Task: estimate the DFT (r2SCAN) result for Ge1 In8 O4 Si3 (C2).
Answer: average nearest-neighbor distance around Ge (CN = 4) 2.591 Å and average nearest-neighbor distance around Si (CN = 4) 2.564 Å

Task: estimate the DFT (r2SCAN) result for the point defect Hf(Zr) in N3 Y1 Zr2 (P-3m1) (substituted fraction x = 1/8).
Answer: cell parameter a 3.297 Å, c-axis lattice parameter 8.115 Å, avg. dopant–NN distance (6 neighbors) 2.268 Å and relative change in volume per atom -0.330 %

Task: estimate the DFT-LDA result for the point defect Li(Hf) in 1T-HfS2 (substituted fraction x = 1/9) (remark: doubtful).
Answer: total magnetization of the cell 1.004 μB

Task: estimate the DFT (PBEsol) result for the (100) surface of TaWO4 (Pmn21) (4.1 Å film).
Answer: density of states N(E) averaged over approximately E_F ± 0.2 eV 0.278 states/eV per atom

Task: estimate the DFT (PBEsol) result for the point defect Cl(F) (3-fold site) in β-BaZrF6 (substituted fraction x = 1/24).
Answer: cell parameter a 7.596 Å, b-axis lattice constant 11.61 Å, c-axis lattice parameter 5.386 Å, ⟨d_NN⟩ at the dopant site 2.511 Å and relative change in volume per atom 0.165 %

Q: What does MACE-MPA-0 (machine-learned potential) give for a neutral O vacancy (next to 6 Zn) in MgZn3O4 (P21/m) (32-atom cell, from the pure elements)?
A: The formation energy E_f is 4.5 eV.

Task: estimate the DFT (r2SCAN) result for Ca1 O5 Ti2 (P-1).
Answer: ΔE_f -3.4 eV per atom

Task: estimate the hybrid DFT (HSE06) result for Fe5 Mn1 Ni4 (Pmmm).
Answer: magnetic moment 2.2 μ_B/atom

Task: estimate the hybrid DFT (HSE06) result for the neutral point defect Vac(Ni) (site 2 of 3) in Ni3 Pd1 Se6 (R3) (30-atom supercell).
Answer: density of states N(E) averaged over approximately E_F ± 0.4 eV 0.428 states/eV per atom

Task: estimate the DFT (PBEsol) result for Ni substituting for Si in FeSi-type RuSi (P213) (1 in 16) (remark: doubtful: the moment doesn't fit the electron count, so bands are partly filled on this k-mesh).
Answer: total magnetization of the cell 0.611 μB and maximum spin magnetic moment on a single atom 0.218 μB

Q: What does optB88-vdW give for the (010) surface of PdAu6In2 (C2/m) (8.2 Å film) (remark: doubtful: it includes the strain energy of another functional's geometry)?
A: The surface energy per unit area is 1.1 J/m^2.

Q: What does revTPSS give for Pb substituting for Ag (next to 5 Ag and 7 Al) in Ag4Al5 (C2/m) (1 in 12)?
A: The density of states N(E) averaged over approximately E_F ± 0.4 eV is 0.325 states/eV per atom.

Q: What does DFT (PBEsol) give for Ba1 Ga2 Pt2 (I4/mmm)?
A: The density of states N(E) averaged over approximately E_F ± 0.4 eV is 0.549 states/eV per atom.

Q: What does DFT (r2SCAN) give for the point defect Hf(Bi) in Ag1 Bi1 Se3 Sr1 (P2_1/m) (substituted fraction x = 1/4)?
A: The energy of substitution is -2.0 eV.

Q: What does BEEF-vdW give for the (110) facet of Cu1 Ni2 Ru2 (I4/mmm) (5.5 Å thin film) (remark: doubtful: it includes the strain energy of another functional's geometry)?
A: The surface energy per unit area is 2.4 J/m^2.

Q: What does r2SCAN+D3(BJ)-ATM+SOC give for Cd substituting for Ga (16-fold site) in Y7Ga3N2 (P2/m) (1 in 6) (remark: doubtful: it includes the strain energy of another functional's geometry)?
A: The energy of substitution is 0.5 eV.

Q: What does DFT (r2SCAN) give for Br6 Cr1 Mg1 Rb1 (P312)?
A: The mean atomic volume is 34 Å³/atom.

Task: estimate the B3LYP result for In3GaAl3N7 (R3m).
Answer: calculated maximum bandgap in the neighbourhood of the Fermi energy 2.032 eV and calculated gap between the highest occupied and lowest unoccupied levels 2.032 eV

Q: What does MACE-MPA-0 (machine-learned potential) give for the point defect N(O) (site 1 of 9) in O9 S2 U1 (P-1) (substituted fraction x = 1/18)?
A: The energy of substitution is 4.3 eV.

Task: estimate the vdW-DF2 result for Au substituting for Cu in CaCu2Ga3 (P6/mmm) (1 in 12).
Answer: density of states N(E) averaged over approximately E_F ± 0.4 eV 0.280 states/eV per atom

Task: estimate the DFT (r2SCAN) result for the point defect La(Ca) (next to 3 Ba, 1 Ca and 4 Sr) in Ba2 Ca3 Sr2 (R-3m) (substituted fraction x = 1/12).
Answer: energy of substitution 0.5 eV

Q: What does DFT-LDA give for a sheet of MgBrAt (C2/m) (1 layer)?
A: The calculated direct band gap is 3.148 eV.

Q: What does hybrid DFT (HSE06) give for a nanosheet of O3 Pd1 Te1 (P2_1/m) (2L)?
A: The calculated band gap is 2.5 eV.

Task: estimate the SevenNet-0 (machine-learned potential) result for Fe10CoNi (P-1).
Answer: mean atomic volume 12 Å³/atom